Calculated properties

1. 12R-PbI2 (R-3m): derived from a calculation of effective masses (r²SCAN on HSE06+D3's structure, without spin-orbit coupling) r²SCAN mean in-plane hole mass 0.79 mₑ
2. TlInBr2 (Pmmn): r2SCAN r²SCAN mean in-plane hole mass 0.43 mₑ
3. CuHf2Se4Br (P-3m1): derived from a calculation of effective masses (r²SCAN on HSE06+D3's structure, without spin-orbit coupling) r²SCAN mean in-plane hole mass 3.77 mₑ
4. Si2H (#166): derived from a calculation of effective masses (r²SCAN on HSE06+D3's structure, without spin-orbit coupling) r²SCAN mean in-plane hole mass 0.42 mₑ